{"compound": "(10-11)-oriented T2-MgAl2C2 surface", "space_group": "P-3m1, no. 164", "system": "10.5-Å-thick slab", "method": "r2SCAN", "surface energy [J/m2]": 1.62}
{"compound": "(010)-oriented Ge2Sb2Se5 surface", "space_group": "Cm, no. 8", "system": "5.6-Å-thick slab", "method": "LDA", "surface energy [J/m2]": 0.22}
{"compound": "(11-20)-oriented SnGe2Se2Te surface", "space_group": "P3m1, no. 156", "system": "8.3-Å-thick slab", "method": "PET-OMAD-S (machine-learned potential)", "surface energy [J/m2]": 0.28}
{"compound": "(001)-oriented B1 PbSe surface", "system": "12.4-Å-thick slab", "method": "PET-MAD-S 1.6 (machine-learned potential)", "surface energy [J/m2]": 0.19}